First-principles data

Crystal, Case, Functional, Mean NN distance [Å], out-of-plane distance between the outermost atoms [Å], Nearest-neighbour separation between a substitutional atom and the host film [Å]
FeSb2, "(001)-oriented film, about 8 Å thick, with Ni for the outermost Fe", DFT-PBE, 2.492, 6.482, 2.433